Calculated properties

## gas-phase reaction HMe-amd → CH3NC(CH3)NH + CH3, HMe-amd: N,N'-dimethylacetamidine
r²SCAN+rVV10//PBE0-D3(BJ) results
remark: not checked against measurements
ΔH_298K of reaction: 298.9 kJ/mol

## atomic N adsorbed on hydroxylated hexagonal La2O3(0001), with 10.0 OH per nm², coverage 0.83 per nm²
r²SCAN+rVV10 results
remark: one of several forms of this termination; the surface is metastable, as it has a lower form; a bond of the surface opens
net QTAIM charge of the adsorbate: -0.57 e
ΔE_vac on adsorption: -0.15 eV
size of the Hirshfeld-partitioned spin moment on the adsorbed species: 0.55 μB